DFT results

monoclinic Pb8S3Se3Te2 [Pm], Sn_Pb center (site 1 of 8), 1 in 16
functional: DFT-LDA
remark: doubtful: it includes the strain energy of another functional's geometry
ΔE_sub: 0.34 eV

monoclinic LiSbS [P21/m], O_S center, 1 in 8
functional: DFT (PBEsol)
remark: doubtful: two programs disagree under PBEsol
ΔE_sub: -1.23 eV